{"formula": "Ba₂GeO₄", "sg": "P2₁/c", "xc": "SCAN", "calculated band gap [eV]": 4.8}
{"formula": "IrAg₂SrF₈", "sg": "P2/m", "case": "in the unit cell of BaAg₂IrF₈", "xc": "optPBE-vdW", "calculated band gap [eV]": 0.0}
{"formula": "V₂Ca₂S₃O₃", "sg": "Fmm2", "xc": "GGA-PBEsol", "remark": "not the ground state", "calculated band gap [eV]": 0.0}
{"formula": "C₆F₁₅P", "sg": "R3̄", "case": "at 1.5 GPa", "xc": "r2SCANh", "calculated band gap [eV]": 6.0}
{"formula": "Al₆Cu₂CoIr", "sg": "P3̄m1", "case": "P3̄m1 configuration, 33% heteroatomic pairs", "xc": "r2SCAN-L", "calculated band gap [eV]": 0.0}
{"formula": "MoPbF₆", "sg": "P312", "case": "under uniaxial strain of +1.5% in the [0001] direction", "xc": "HSE", "calculated band gap [eV]": 2.1}
{"formula": "Ga4TaNb3O16", "sg": "C2", "case": "-1.2% uniaxial strain along [001]", "xc": "evGW0@r2SCAN", "calculated band gap [eV]": 5.2}
{"formula": "Bi2WO6", "sg": "Aea2", "xc": "HSE", "calculated band gap [eV]": 3.1}
{"formula": "Ni₅Pt₅Co₂", "sg": "C2/m", "xc": "HSE", "calculated band gap [eV]": 0.0}
{"formula": "GaTi₂C", "sg": "R3m", "case": "under uniaxial strain of -1% in the [11̄00] direction", "xc": "HSE", "calculated band gap [eV]": 0.0}
{"formula": "MgCs₄As₂", "sg": "R3̄m", "xc": "HSE", "calculated band gap [eV]": 1.0}
{"formula": "Nb₅B₆", "sg": "Cmmm", "case": "(001) plane strained biaxially by +0.5%", "xc": "r²SCAN", "calculated band gap [eV]": 0.0}
{"formula": "RhZrHf₄", "sg": "P4/mmm", "case": "under uniaxial strain of -1% in the [001] direction", "xc": "MS2", "calculated band gap [eV]": 0.0}
{"formula": "AlAuS₂", "sg": "I4̄2d", "xc": "MS0", "calculated band gap [eV]": 1.2}
{"formula": "ZnCa₂NSb", "sg": "P2₁/m", "xc": "HSE", "calculated band gap [eV]": 0.9}
{"formula": "Na2CaBe2F8", "sg": "R-3m", "xc": "PBE0", "calculated band gap [eV]": 10.1}
{"formula": "CuAgIn₅", "sg": "I4mm", "xc": "r²SCAN", "calculated band gap [eV]": 0.0}
{"formula": "NiPdPtFe", "sg": "I4̄m2", "xc": "DFT-LDA", "calculated band gap [eV]": 0.0}
{"formula": "GdCuF6", "sg": "R-3m", "xc": "HSE", "calculated band gap [eV]": 3.2}
{"formula": "Al₃Ga₅N₇As", "sg": "P3m1", "xc": "HSE12s", "calculated band gap [eV]": 0.0}
{"formula": "WFeP₂", "sg": "P6₃/mmc", "xc": "HSE03", "calculated band gap [eV]": 0.0}
{"formula": "C₆H₂B₂Cl₂Se₄", "sg": "P1̄", "case": "(001) plane strained biaxially by -1%", "xc": "DD-r2SCANH", "calculated band gap [eV]": 5.0}
{"formula": "AuSnSb", "sg": "P3m1", "xc": "HSE", "calculated band gap [eV]": 0.0}
{"formula": "Sn₂NbTa₃O₁₂", "sg": "P1", "xc": "HSE12s", "calculated band gap [eV]": 2.8}